W2MoS5Te (P3m1)
functional: rVV10
volume per atom: 20 A^3/atom

Ti2NbMn3 (P4/mmm), -0.75% axial strain in the [001] direction
functional: MS-B86bl
calculated E_gap: 0.0 eV

Ag2CdSiSSe3 (Cm)
functional: DFT (PBEsol)
bulk modulus: 59 GPa

CH2ClI (Pna2_1), biaxial ε∥ = +0.5%, (001) plane
functional: PBE0
calculated E_gap: 5.4 eV

Sm2CN2O2 (P-3m1)
functional: r2SCAN meta-GGA
volume per atom: 15 A^3/atom

ScFeSb (P6_3mc), ferromagnetic order
functional: SOGGA
volume per atom: 17 A^3/atom

FeP4 (C222_1)
functional: r2SCAN meta-GGA
remark: doubtful
directionally averaged hole effective mass (harmonic mean): 0.865 mₑ

MnFe2Pt (I-4m2), lattice parameters set to MoFe2Pt values
functional: HSEsol
mean density of states in a window of roughly ±0.2 eV centred on EF: 0.459 states/eV per atom
spin polarization near the Fermi level: -55.20 %
maximum atom-resolved spin moment: 3.963 Bohr magnetons